Formula	Space group	Method	net magnetic moment μ [μ_B/atom]
CuAlGe2N4	Pc	r2SCAN	0.00